Simulation summary

reaction Ni(acac)2* → Ni(CH3C(O)CHC(CH2)O)(acac)* + H* on Ni/Si-terminated NiSi(111) precovered with 3.9 CH3 per nm², 1.54 nm² cell, acac: acetylacetonate by RPBE//rev-vdW-DF2 (remark: the reactant is unbound in this method, so this means little) => activation energy (E_a) relative to the adsorbed reactant state 1.30 eV